Simulation summary

DD-RSH-CAM gives silver substituting for zirconium (Ag_Zr) in monoclinic ZrO2 [P21/c, #14] a zero-phonon line for hole capture in charge state -3 of 3.27 eV, a structural relaxation energy after a defect of charge -3 captures a hole of 1.20 eV, a ⟨ħω⟩ (h⁺ capture, initial q = -3) of 59 meV, a lower limit on the Huang–Rhys factor for hole capture by a center of charge -3 of 20.3, a classical activation energy for non-radiative capture of a hole by the defect with charge -3 of 0.89 eV and a peak photon energy emitted if hole capture by the -3 charge state is radiative of 2.07 eV.
DFT-HSE06 gives erbium substituting for silicon (Er_Si) in 4H-SiC (on the 2a site with 4 C neighbours at a mean 1.88 Å) (remark: not checked against measurements) a ZPL of the conduction-band-to-defect transition (initial charge state 0) of 2.43 eV, a reorganisation energy λ for electron capture by a centre of charge 0 of 0.49 eV, a mean phonon energy of the q → q − 1 electron-capture transition with q = 0 of 75 meV, a HR factor S, lower limit (e⁻ capture, charge state 0) of 6.5, a classical activation energy for non-radiative electron capture by a centre of charge 0 of 1.94 eV and a free-to-bound emission peak (radiative electron capture, initial q = 0) of 1.94 eV.
r2SCAN with HSE06 band edges gives interstitial gold (Au_i) in alpha-Al2O3 [R-3c, #167] (remark: a lower state may be missing; the carriers may be the host's own; the guest may have taken a host atom's site) a ZPL of the conduction-band-to-defect transition (initial charge state +2) of 5.01 eV, a reorganisation energy λ for electron capture by a centre of charge +2 of 1.56 eV, a mean phonon energy of the q → q − 1 electron-capture transition with q = +2 of 70 meV, a classical activation energy for non-radiative electron capture by a centre of charge +2 of 1.90 eV and a spectral width of the emission at T = 300 K (e⁻ capture, initial q = +2) of 0.83 eV.
DD-RSH-CAM predicts that interstitial potassium (K_i) in bixbyite Y2O3 (remark: the carriers may be the host's own; a lower state may be missing; this method missed its lab check on levels) has a zero-phonon line for hole capture in charge state 0 of 5.84 eV, a structural relaxation energy after a defect of charge 0 captures a hole of 1.33 eV, a ⟨ħω⟩ (h⁺ capture, initial q = 0) of 53 meV, a lower limit on the Huang–Rhys factor for hole capture by a center of charge 0 of 25.2, a classical activation energy for non-radiative capture of a hole by the defect with charge 0 of 3.84 eV and a peak photon energy emitted if hole capture by the 0 charge state is radiative of 4.52 eV.
DD-RSH-CAM predicts that F on O's site in Pb2ZrTiO6 [R3m] (on the 9b site with 1 Ti + 1 Zr neighbours at a mean 2.05 Å) (remark: this method missed its lab check on levels) has a zero-phonon line for hole capture in charge state 0 of 3.08 eV, a structural relaxation energy after a defect of charge 0 captures a hole of 1.10 eV, a ⟨ħω⟩ (h⁺ capture, initial q = 0) of 80 meV, a classical activation energy for non-radiative capture of a hole by the defect with charge 0 of 0.89 eV, a peak photon energy emitted if hole capture by the 0 charge state is radiative of 1.98 eV and a 300 K emission peak width (FWHM) for capture of a VBM hole by the 0 charge state of 0.73 eV.
r2SCAN with HSE06 band edges predicts that Ru on Ti's site in tetragonal PbTiO3 [P4mm] has a ZPL of the conduction-band-to-defect transition (initial charge state +1) of 1.72 eV, a reorganisation energy λ for electron capture by a centre of charge +1 of 0.51 eV, a mean phonon energy of the q → q − 1 electron-capture transition with q = +1 of 75 meV, a HR factor S, lower limit (e⁻ capture, charge state +1) of 6.8, a classical activation energy for non-radiative electron capture by a centre of charge +1 of 0.71 eV and a spectral width of the emission at T = 300 K (e⁻ capture, initial q = +1) of 0.49 eV.
DFT-HSE06 predicts that interstitial phosphorus (P_i) in beta-Si3N4 (remark: a lower state may be missing; this method missed its lab check on levels) has a zero-phonon line for hole capture in charge state -1 of 3.06 eV, a structural relaxation energy after a defect of charge -1 captures a hole of 0.80 eV, a ⟨ħω⟩ (h⁺ capture, initial q = -1) of 78 meV, a lower limit on the Huang–Rhys factor for hole capture by a center of charge -1 of 10.2, a classical activation energy for non-radiative capture of a hole by the defect with charge -1 of 1.61 eV and a peak photon energy emitted if hole capture by the -1 charge state is radiative of 2.26 eV.
DD-RSH-CAM gives molybdenum substituting for gallium (Mo_Ga) in 3C-GaP a ZPL of the conduction-band-to-defect transition (initial charge state +1) of 1.29 eV, a reorganisation energy λ for electron capture by a centre of charge +1 of 0.12 eV, a mean phonon energy of the q → q − 1 electron-capture transition with q = +1 of 30 meV, a HR factor S, lower limit (e⁻ capture, charge state +1) of 3.8, a classical activation energy for non-radiative electron capture by a centre of charge +1 of 2.93 eV and a free-to-bound emission peak (radiative electron capture, initial q = +1) of 1.17 eV.
r2SCAN+rVV10 with HSE06 band edges predicts that interstitial nickel (Ni_i) in h-BN [P63/mmc, #194] (remark: a lower state may be missing) has a ZPL of the conduction-band-to-defect transition (initial charge state +1) of 3.07 eV, a reorganisation energy λ for electron capture by a centre of charge +1 of 1.00 eV, a mean phonon energy of the q → q − 1 electron-capture transition with q = +1 of 70 meV, a classical activation energy for non-radiative electron capture by a centre of charge +1 of 1.07 eV and a spectral width of the emission at T = 300 K (e⁻ capture, initial q = +1) of 0.67 eV.
r2SCAN+rVV10 with HSE06 band edges gives interstitial molybdenum (Mo_i) in α-Sb2Te3 (remark: an unsure finite-size correction; a lower state may be missing; this method missed its lab check on levels) a ZPL of the conduction-band-to-defect transition (initial charge state +1) of 0.27 eV.
r2SCAN with HSE06 band edges predicts that Sb on B's site in zinc-blende BP [F-43m] (remark: an unsure finite-size correction) has a zero-phonon line for hole capture in charge state +1 of 1.09 eV, a structural relaxation energy after a defect of charge +1 captures a hole of 0.08 eV and a 300 K emission peak width (FWHM) for capture of a VBM hole by the +1 charge state of 0.15 eV.
DD-RSH-CAM predicts that interstitial lithium (Li_i) in quartz (SiO2) [P3221, #154] (remark: a lower state may be missing; this method missed its lab check on levels) has a zero-phonon line for hole capture in charge state 0 of 9.74 eV, a structural relaxation energy after a defect of charge 0 captures a hole of 3.22 eV, a ⟨ħω⟩ (h⁺ capture, initial q = 0) of 73 meV, a lower limit on the Huang–Rhys factor for hole capture by a center of charge 0 of 44.4, a classical activation energy for non-radiative capture of a hole by the defect with charge 0 of 3.30 eV and a peak photon energy emitted if hole capture by the 0 charge state is radiative of 6.52 eV.
DFT-HSE06 gives tantalum substituting for silicon (Ta_Si) in sinoite (Si2ON2) (remark: this method missed its lab check on levels) a zero-phonon line for hole capture in charge state 0 of 3.76 eV, a structural relaxation energy after a defect of charge 0 captures a hole of 0.96 eV, a ⟨ħω⟩ (h⁺ capture, initial q = 0) of 99 meV, a lower limit on the Huang–Rhys factor for hole capture by a center of charge 0 of 9.7, a classical activation energy for non-radiative capture of a hole by the defect with charge 0 of 2.03 eV and a peak photon energy emitted if hole capture by the 0 charge state is radiative of 2.80 eV.
r2SCAN with HSE06 band edges gives interstitial fluorine (F_i) in rock salt MgO (remark: a lower state may be missing) a ZPL of the conduction-band-to-defect transition (initial charge state 0) of 3.83 eV, a reorganisation energy λ for electron capture by a centre of charge 0 of 2.29 eV, a mean phonon energy of the q → q − 1 electron-capture transition with q = 0 of 70 meV, a HR factor S, lower limit (e⁻ capture, charge state 0) of 32.8, a classical activation energy for non-radiative electron capture by a centre of charge 0 of 0.26 eV and a spectral width of the emission at T = 300 K (e⁻ capture, initial q = 0) of 1.01 eV.
DD-RSH-CAM predicts that molybdenum substituting for indium (Mo_In) in In3AlAs4 [P-43m, #215] (an ordered alloy) has a zero-phonon line for hole capture in charge state 0 of 0.80 eV, a structural relaxation energy after a defect of charge 0 captures a hole of 0.22 eV, a ⟨ħω⟩ (h⁺ capture, initial q = 0) of 23 meV, a lower limit on the Huang–Rhys factor for hole capture by a center of charge 0 of 9.5, a classical activation energy for non-radiative capture of a hole by the defect with charge 0 of 0.38 eV and a peak photon energy emitted if hole capture by the 0 charge state is radiative of 0.58 eV.
r2SCAN with HSE06 band edges predicts that interstitial tungsten (W_i) in zinc blende ZnSe (remark: a lower state may be missing) has a zero-phonon line for hole capture in charge state +1 of 1.44 eV, a structural relaxation energy after a defect of charge +1 captures a hole of 0.30 eV, a ⟨ħω⟩ (h⁺ capture, initial q = +1) of 22 meV, a lower limit on the Huang–Rhys factor for hole capture by a center of charge +1 of 13.9, a classical activation energy for non-radiative capture of a hole by the defect with charge +1 of 1.09 eV and a 300 K emission peak width (FWHM) for capture of a VBM hole by the +1 charge state of 0.30 eV.
DFT-HSE06 gives indium substituting for zirconium (In_Zr) in HfZrO4 [Cmmm, #65] (remark: a lower state may be missing; a charge may not be stable; not checked against measurements) a ZPL of the conduction-band-to-defect transition (initial charge state 0) of 4.93 eV, a reorganisation energy λ for electron capture by a centre of charge 0 of 1.52 eV, a mean phonon energy of the q → q − 1 electron-capture transition with q = 0 of 48 meV, a HR factor S, lower limit (e⁻ capture, charge state 0) of 31.7, a classical activation energy for non-radiative electron capture by a centre of charge 0 of 1.91 eV and a free-to-bound emission peak (radiative electron capture, initial q = 0) of 3.41 eV.
r2SCAN+rVV10 with HSE06 band edges predicts that titanium substituting for molybdenum (Ti_Mo) in rhombohedral MoS2 (remark: this method missed its lab check on levels) has a zero-phonon line for hole capture in charge state -2 of 0.76 eV, a structural relaxation energy after a defect of charge -2 captures a hole of 0.02 eV and a 300 K emission peak width (FWHM) for capture of a VBM hole by the -2 charge state of 0.07 eV.
r2SCAN with HSE06 band edges predicts that tantalum substituting for aluminum (Ta_Al) in ScAl7N8 [Cm, #8] (an ordered alloy, on the 2a site with 4 N neighbours at a mean 1.91 Å) has a zero-phonon line for hole capture in charge state +1 of 3.36 eV, a structural relaxation energy after a defect of charge +1 captures a hole of 0.79 eV, a ⟨ħω⟩ (h⁺ capture, initial q = +1) of 82 meV, a lower limit on the Huang–Rhys factor for hole capture by a center of charge +1 of 9.6, a classical activation energy for non-radiative capture of a hole by the defect with charge +1 of 2.10 eV and a 300 K emission peak width (FWHM) for capture of a VBM hole by the +1 charge state of 0.62 eV.
DFT-HSE06 gives interstitial Cr in FeSi-type RuSi [P213] (remark: an unsure finite-size correction; a lower state may be missing; a charge may not be stable; this method missed its lab check on levels) a ZPL of the conduction-band-to-defect transition (initial charge state +3) of 0.48 eV, a reorganisation energy λ for electron capture by a centre of charge +3 of 0.08 eV, a mean phonon energy of the q → q − 1 electron-capture transition with q = +3 of 25 meV, a HR factor S, lower limit (e⁻ capture, charge state +3) of 3.2, a classical activation energy for non-radiative electron capture by a centre of charge +3 of 0.49 eV and a free-to-bound emission peak (radiative electron capture, initial q = +3) of 0.40 eV.
r2SCAN+rVV10 with HSE06 band edges + a polaron self-interaction correction predicts that gadolinium incorporated on the germanium sublattice in cristobalite-like germanium(IV) selenide [I-42d, #122] (remark: not converged with the cell's size; a charge may not be stable; this method missed its lab check on levels) has a ZPL of the conduction-band-to-defect transition (initial charge state 0) of 1.78 eV, a reorganisation energy λ for electron capture by a centre of charge 0 of 0.51 eV, a mean phonon energy of the q → q − 1 electron-capture transition with q = 0 of 21 meV, a classical activation energy for non-radiative electron capture by a centre of charge 0 of 0.79 eV and a spectral width of the emission at T = 300 K (e⁻ capture, initial q = 0) of 0.39 eV.
DFT-HSE06 predicts that interstitial ruthenium (Ru_i) in m-HfO2 (remark: a lower state may be missing; this method missed its lab check on levels) has a ZPL of the conduction-band-to-defect transition (initial charge state +2) of 3.01 eV, a reorganisation energy λ for electron capture by a centre of charge +2 of 2.21 eV, a mean phonon energy of the q → q − 1 electron-capture transition with q = +2 of 46 meV and a classical activation energy for non-radiative electron capture by a centre of charge +2 of 0.07 eV.
r2SCAN with HSE06 band edges gives interstitial nickel (Ni_i) in c-In2O3 (remark: a lower state may be missing; a charge may not be stable; an unsure finite-size correction; the carriers may be the host's own) a ZPL of the conduction-band-to-defect transition (initial charge state +3) of 2.39 eV, a reorganisation energy λ for electron capture by a centre of charge +3 of 0.97 eV and a spectral width of the emission at T = 300 K (e⁻ capture, initial q = +3) of 0.61 eV.
DD-RSH-CAM gives interstitial fluorine (F_i) in zincite (ZnO) (remark: a lower state may be missing; this method missed its lab check on levels) a ZPL of the conduction-band-to-defect transition (initial charge state 0) of 1.86 eV, a reorganisation energy λ for electron capture by a centre of charge 0 of 1.86 eV, a mean phonon energy of the q → q − 1 electron-capture transition with q = 0 of 48 meV, a HR factor S, lower limit (e⁻ capture, charge state 0) of 39.0 and a classical activation energy for non-radiative electron capture by a centre of charge 0 of 0.00 eV.
DFT-HSE06 gives copper substituting for scandium (Cu_Sc) in cubic Sc2O3 (on the 8a site with 6 O neighbours at a mean 2.12 Å) (remark: this method missed its lab check on levels) a zero-phonon line for hole capture in charge state -2 of 3.92 eV, a structural relaxation energy after a defect of charge -2 captures a hole of 1.75 eV, a ⟨ħω⟩ (h⁺ capture, initial q = -2) of 47 meV, a lower limit on the Huang–Rhys factor for hole capture by a center of charge -2 of 37.0, a classical activation energy for non-radiative capture of a hole by the defect with charge -2 of 0.67 eV and a peak photon energy emitted if hole capture by the -2 charge state is radiative of 2.17 eV.
DFT-HSE06 gives interstitial Cu in ceria (CeO2) [Fm-3m] (remark: a lower state may be missing; this method missed its lab check on levels) a ZPL of the conduction-band-to-defect transition (initial charge state +2) of 1.90 eV, a reorganisation energy λ for electron capture by a centre of charge +2 of 1.15 eV, a mean phonon energy of the q → q − 1 electron-capture transition with q = +2 of 43 meV, a HR factor S, lower limit (e⁻ capture, charge state +2) of 26.4, a classical activation energy for non-radiative electron capture by a centre of charge +2 of 0.12 eV and a free-to-bound emission peak (radiative electron capture, initial q = +2) of 0.75 eV.
DFT-HSE06 gives interstitial silver (Ag_i) in InAl7N8 [Cm, #8] (an ordered alloy) (remark: a lower state may be missing; a charge may not be stable; this method missed its lab check on levels) a ZPL of the conduction-band-to-defect transition (initial charge state +2) of 4.27 eV, a reorganisation energy λ for electron capture by a centre of charge +2 of 0.53 eV, a mean phonon energy of the q → q − 1 electron-capture transition with q = +2 of 73 meV, a HR factor S, lower limit (e⁻ capture, charge state +2) of 7.3, a classical activation energy for non-radiative electron capture by a centre of charge +2 of 6.63 eV and a free-to-bound emission peak (radiative electron capture, initial q = +2) of 3.74 eV.
r2SCAN+rVV10 with HSE06 band edges gives interstitial Cl in Ge4Se3S [P-1] (an ordered alloy) (remark: a lower state may be missing) a ZPL of the conduction-band-to-defect transition (initial charge state 0) of 1.01 eV, a reorganisation energy λ for electron capture by a centre of charge 0 of 0.42 eV, a mean phonon energy of the q → q − 1 electron-capture transition with q = 0 of 21 meV, a HR factor S, lower limit (e⁻ capture, charge state 0) of 20.2, a classical activation energy for non-radiative electron capture by a centre of charge 0 of 0.21 eV and a spectral width of the emission at T = 300 K (e⁻ capture, initial q = 0) of 0.35 eV.
DFT-HSE06 gives beryllium substituting for gallium (Be_Ga) in β-Ga2O3 [C2/m, #12] (on the 4i site with 4 O neighbours at a mean 1.85 Å) (remark: not checked against measurements) a ZPL of the conduction-band-to-defect transition (initial charge state 0) of 2.99 eV, a reorganisation energy λ for electron capture by a centre of charge 0 of 1.55 eV, a mean phonon energy of the q → q − 1 electron-capture transition with q = 0 of 58 meV, a HR factor S, lower limit (e⁻ capture, charge state 0) of 26.6, a classical activation energy for non-radiative electron capture by a centre of charge 0 of 0.34 eV and a free-to-bound emission peak (radiative electron capture, initial q = 0) of 1.44 eV.
DD-RSH-CAM gives sodium substituting for aluminum (Na_Al) in wurtzite AlN [P63mc, #186] a ZPL of the conduction-band-to-defect transition (initial charge state -1) of 3.87 eV, a reorganisation energy λ for electron capture by a centre of charge -1 of 0.82 eV, a mean phonon energy of the q → q − 1 electron-capture transition with q = -1 of 79 meV, a HR factor S, lower limit (e⁻ capture, charge state -1) of 10.4, a classical activation energy for non-radiative electron capture by a centre of charge -1 of 2.82 eV and a free-to-bound emission peak (radiative electron capture, initial q = -1) of 3.05 eV.
DD-RSH-CAM gives vanadium substituting for gallium in zinc blende GaAs (remark: this method missed its lab check on levels) a zero-phonon line for hole capture in charge state -1 of 1.17 eV, a structural relaxation energy after a defect of charge -1 captures a hole of 0.21 eV, a ⟨ħω⟩ (h⁺ capture, initial q = -1) of 23 meV, a lower limit on the Huang–Rhys factor for hole capture by a center of charge -1 of 9.2, a classical activation energy for non-radiative capture of a hole by the defect with charge -1 of 1.10 eV and a peak photon energy emitted if hole capture by the -1 charge state is radiative of 0.96 eV.
DFT-HSE06 predicts that hafnium substituting for lithium (Hf_Li) in LiNbO3-type LiTaO3 has a zero-phonon line for hole capture in charge state +2 of 5.17 eV, a structural relaxation energy after a defect of charge +2 captures a hole of 1.07 eV, a ⟨ħω⟩ (h⁺ capture, initial q = +2) of 75 meV, a lower limit on the Huang–Rhys factor for hole capture by a center of charge +2 of 14.4, a classical activation energy for non-radiative capture of a hole by the defect with charge +2 of 3.91 eV and a peak photon energy emitted if hole capture by the +2 charge state is radiative of 4.10 eV.